When Ag<sub>7</sub>SnSe<sub>6</sub> (space group R3, #146) is calculated with r2SCAN, the DOS at E<sub>F</sub> with SOC is 0.66 per eV per atom. We ran r2SCAN on Zr<sub>2</sub>PtGe<sub>2</sub> (space group P4/mbm, #127) and found that its DOS at E<sub>F</sub> with SOC is 0.56 per eV per atom. When LiPbRu<sub>2</sub>O<sub>8</sub> (space group C2/m, #12) is calculated with r2SCAN, the DOS at E<sub>F</sub> with SOC is 0.21 per eV per atom. When HfNbN (space group P4/nmm, #129) is calculated with r2SCAN, the DOS at E<sub>F</sub> with SOC is 0.48 per eV per atom and the cohesive energy including spin-orbit coupling is 6.95 eV/atom. We ran r2SCAN on Ti<sub>4</sub>Ir<sub>5</sub>Ga (space group P4/mmm, #123) and found that its DOS at E<sub>F</sub> with SOC is 0.74 per eV per atom. When Ti4Rh3Pt2 (space group C2/m) is calculated with r2SCAN, the DOS at E<sub>F</sub> with SOC is 0.61 per eV per atom and the cohesive energy including spin-orbit coupling is 5.78 eV/atom. We ran r2SCAN on FePt<sub>3</sub> (space group C2/m, #12) and found that its DOS at E<sub>F</sub> with SOC is 0.81 per eV per atom and its cohesive energy including spin-orbit coupling is 5.21 eV/atom. We ran r2SCAN on Ta5W4Pt (space group P4/mmm) and found that its DOS at E<sub>F</sub> with SOC is 0.56 per eV per atom and its cohesive energy including spin-orbit coupling is 7.51 eV/atom. We ran r2SCAN on PdPtCuAl (space group F-43m) and found that its DOS at E<sub>F</sub> with SOC is 0.37 per eV per atom. We ran r2SCAN on TaAg2Au8 (space group Immm) and found that its DOS at E<sub>F</sub> with SOC is 0.41 per eV per atom. We ran r2SCAN on MgWRh<sub>6</sub> (space group P4/mmm, #123) and found that its DOS at E<sub>F</sub> with SOC is 0.82 per eV per atom and its cohesive energy including spin-orbit coupling is 5.40 eV/atom. When TiIr<sub>4</sub>Zn<sub>3</sub> (space group I4/mmm, #139) is calculated with r2SCAN, the DOS at E<sub>F</sub> with SOC is 0.36 per eV per atom and the cohesive energy including spin-orbit coupling is 4.82 eV/atom. We ran r2SCAN on Sc4SbPTe2 (space group P2/m) and found that its DOS at E<sub>F</sub> with SOC is 0.51 per eV per atom. We ran r2SCAN+rVV10 on Sr<sub>2</sub>CuSbP (space group Cmc2<sub>1</sub>, #36) and found that its DOS at E<sub>F</sub> with SOC is 0.36 per eV per atom. When Mn3Pt12Au (space group P4/mmm) is calculated with r2SCAN, the DOS at E<sub>F</sub> with SOC is 0.79 per eV per atom. We ran r2SCAN on Sr5Pu3O12 (space group P-62m) and found that its DOS at E<sub>F</sub> with SOC is 0.38 per eV per atom.